{"formula": "L12 Pt3Ag", "case": "+0.8% uniaxial strain along [001]", "xc": "r2SCAN", "avg. Fermi velocity vF [10⁵ m/s]": 4.374, "energy relative to the unstrained structure [meV per atom]": 0.375, "uniaxial stress (tension positive) [GPa]": 0.913}
{"formula": "Li3Zn", "sg": "P4/mmm, No. 123", "xc": "PBEsol", "remark": "doubtful", "avg. Fermi velocity vF [10⁵ m/s]": 6.090}
{"formula": "BiSbAs2", "sg": "R3m", "case": "-1% uniaxial strain along [1-100]", "xc": "rVV10", "remark": "doubtful", "avg. Fermi velocity vF [10⁵ m/s]": 4.983}
{"formula": "PtPd2Cd", "sg": "P4/mmm, No. 123", "xc": "r2SCAN", "remark": "doubtful", "avg. Fermi velocity vF [10⁵ m/s]": 3.746}
{"formula": "CaPtZn2", "sg": "P4/mmm, No. 123", "xc": "HSE06", "remark": "doubtful", "avg. Fermi velocity vF [10⁵ m/s]": 8.330}
{"formula": "WMo", "sg": "Fd-3m, No. 227", "xc": "HSE06", "remark": "doubtful", "avg. Fermi velocity vF [10⁵ m/s]": 5.418}
{"formula": "TiHf2Ga", "sg": "P4/mmm, No. 123", "xc": "r2SCAN", "remark": "doubtful", "avg. Fermi velocity vF [10⁵ m/s]": 2.636}
{"formula": "IrAu3", "sg": "Pm-3m", "case": "on the lattice of IrPd3", "xc": "r2SCAN", "avg. Fermi velocity vF [10⁵ m/s]": 4.809, "direction-averaged Drude plasma frequency [eV]": 6.098, "direction-averaged ρλ [10⁻¹⁶ Ω m²]": 8.329}
{"formula": "L12 PdCu3", "sg": "Pm-3m, No. 221", "xc": "LDA", "remark": "doubtful", "avg. Fermi velocity vF [10⁵ m/s]": 6.264}
{"formula": "L12 Pt3Pd", "xc": "optB86b-vdW", "remark": "doubtful", "avg. Fermi velocity vF [10⁵ m/s]": 2.829}
{"formula": "Ti2VAu", "sg": "P4/mmm, No. 123", "xc": "mBEEF", "avg. Fermi velocity vF [10⁵ m/s]": 3.299}
{"formula": "CV2", "sg": "P-3m1", "case": "+3% uniaxial strain along [0001]", "xc": "LDA", "remark": "doubtful", "avg. Fermi velocity vF [10⁵ m/s]": 1.990}